Computed values

an As vacancy with added F near the interface of Al2O3 on cation-terminated In0.5Ga0.5As(001), 2.0 Å into the In0.5Ga0.5As from interface 1, the upper cation-terminated (001) face of In0.5Ga0.5As against Al2O3 by DFT-HSE06 (remark: one site in one model; shallow levels aren't counted) → stable charge state q at EF = EV (In0.5Ga0.5As) 2 e, favored charge state under n-type-limit conditions, EF = EC of In0.5Ga0.5As 0.00 e